Simulation summary

amorphous InGaZnO4, O atom (bonded to 2 In and 1 Ga; 3.40 Å from the defect) at an O vacancy holding one H (charge +1; as H on metal; the missing O was bonded to 1 In, 1 Ga and 1 Zn; nearest metals Ga at 1.8 Å, Zn at 2.1 Å, In at 2.4 Å, Zn at 3.0 Å and Ga at 3.5 Å) | LAK on r2SCAN geometries (remark: such values missed their lab check; a learned potential made the glass; includes a lasting rearrangement of the glass) | ¹⁷O quadrupole coupling C_Q (eQV_zz/h): 6.20 MHz